Computed values

amorphous Mn47P24Sc15Co14 | DFT (r2SCAN) (remark: a learned potential made the glass; this method failed its lab check) | phonon thermal conductivity at room temperature: 0.69 W m⁻¹ K⁻¹